Simulation summary

HSE06 gives the (100) Sr<sub>8</sub>Ca surface [No. 139] (12.4 Å thick) a theoretical E<sub>gap</sub> of 0.00 eV.

LDA predicts that O substituting for F (site 1 of 3) in CaPdF5 [C2/c] (5% O) (remark: doubtful: a missing or small moment may come from starting with too little spin, or none) has a net μ<sub>spin</sub> per cell of 1 Bohr magnetons and a highest spin magnetic moment among all atomic sites of 0.590 Bohr magnetons.

rVV10 gives a nanosheet of HfZrTiS6 [#8] (1 monolayer) an electron affinity (EA) of 5.71 eV.

r²SCAN gives a Zn<sub>Mg</sub><sup>0</sup> center (next to 8 Ba and 6 Mg) in Ba<sub>4</sub>Mg<sub>3</sub>Zn [No. 123] (32 atoms/cell) a density of states within about 0.4 eV of the Fermi energy of 0.896 states/eV per atom.

r²SCAN+rVV10 gives Mo2Mn3Co [R-3m] (remark: doubtful: the reference from which the result counts may be unsound) a formation enthalpy of 0.18 eV per atom.

PBEsol gives TiFeSi [No. 189] a density of states within about 0.4 eV of the Fermi energy of 0.660 states/eV per atom, a spin polarisation of the electronic states near the Fermi level of 33.20 % and a highest spin magnetic moment among all atomic sites of 0.871 Bohr magnetons.

r²SCAN+SOC gives TaTi7Ru6Cu2 [Pmmm] (middle pair) (remark: doubtful: it includes the strain energy of another functional's geometry) a defect pairing energy (negative when pairing is favourable) of 0.006 eV.

HSE06 gives the (110) ZrNbN surface [No. 129] (9.3 Å thick) a work function Φ of 3.75 eV.

r²SCAN+rVV10 gives a sheet of Ti2MnTe6 [C2/m] (1 layer) a cleavage energy E<sub>cl</sub> of 0.35 J/m².

PBEsol gives an As<sub>P</sub> center in ScPSe [No. 129] (doped with 12.5% arsenic) a unit-cell parameter a of 3.587 angstrom, a c-axis lattice parameter of 8.211 angstrom and an atomic volume change ΔΩ/Ω<sub>0</sub> of 1.097 %.

PBEsol predicts that the (100) HfRh<sub>2</sub>Al<sub>5</sub> surface [No. 139] (4.1 Å thick) has a work function Φ of 4.38 eV.

HSE12 predicts that Mn substituting for Cu in Ta4CuGa [I422] (1 in 4) has a density of states within about 0.4 eV of the Fermi energy of 0.461 states/eV per atom.